monoclinic zirconium(IV) oxide, magnesium–yttrium complex (Mg_Zr–Y_Zr), lowest-energy configuration for each charge state
functional: HSE06 hybrid DFT
remark: the pair may not be bound; not checked against measurements
ΔE_form at ε_vol = -1.5% (hydrostatic), q = -3, EF at VBM: 175 meV
ΔE_form at ε_vol = +1.5% (hydrostatic), q = -3, EF at VBM: -135 meV
formation energy at -2% (001) biaxial strain relative to the unstrained crystal, charge state -3, Fermi level at the valence band maximum: 550 meV
formation energy at +2% (001) biaxial strain relative to the unstrained crystal, charge state -3, Fermi level at the valence band maximum: -422 meV
strain-induced shift in formation energy for charge state q = -3 with EF at the valence band maximum, uniaxial stress along [100], ε = -1%: 157 meV
strain-induced shift in formation energy for charge state q = -3 with EF at the valence band maximum, uniaxial stress along [100], ε = +1%: -154 meV

4H-carborundum, phosphorus–nitrogen complex (P_Si–N_i), lowest-energy configuration for each charge state
functional: HSE06 hybrid DFT
remark: not checked against measurements
change in defect formation energy at -1.5% volumetric strain under hydrostatic deformation, charge state 0: 175 meV
change in defect formation energy at +1.5% volumetric strain under hydrostatic deformation, charge state 0: -170 meV
strain-induced shift in formation energy under -2% in-plane biaxial strain on (001), charge state q = 0: 676 meV
strain-induced shift in formation energy under +2% in-plane biaxial strain on (001), charge state q = 0: -664 meV
ΔE_form (-1% strain, uniaxial stress ∥ [100], q = 0, most stable orientation): -38 meV
ΔE_form (+1% strain, uniaxial stress ∥ [100], q = 0, most stable orientation): -217 meV

monoclinic hafnium(IV) oxide, sulfur–strontium complex (S_O–Sr_Hf), lowest-energy configuration for each charge state
functional: HSE06 hybrid DFT
remark: not checked against measurements
change in defect formation energy at -1.5% volumetric strain under hydrostatic deformation, charge state 0: 279 meV
change in defect formation energy at +1.5% volumetric strain under hydrostatic deformation, charge state 0: -294 meV
strain-induced shift in formation energy under -2% in-plane biaxial strain on (001), charge state q = 0: 816 meV
strain-induced shift in formation energy under +2% in-plane biaxial strain on (001), charge state q = 0: -798 meV
change in defect formation energy at -1% strain under uniaxial stress along [100], charge state 0: 116 meV
change in defect formation energy at +1% strain under uniaxial stress along [100], charge state 0: -129 meV

α-Al2O3 (space group R-3c), Y on Al's site next to Y on Al's site, in its lowest form at each charge
functional: HSE06 hybrid DFT
remark: not checked against measurements
change in defect formation energy at -1.5% volumetric strain under hydrostatic deformation, charge state 0: 621 meV
change in defect formation energy at +1.5% volumetric strain under hydrostatic deformation, charge state 0: -609 meV
strain-induced shift in formation energy under -2% in-plane biaxial strain on (001), charge state q = 0: 1759 meV
strain-induced shift in formation energy under +2% in-plane biaxial strain on (001), charge state q = 0: -1660 meV
ΔE_form (-1% strain, uniaxial stress ∥ [100], q = 0, most stable orientation): 290 meV
ΔE_form (+1% strain, uniaxial stress ∥ [100], q = 0, most stable orientation): -314 meV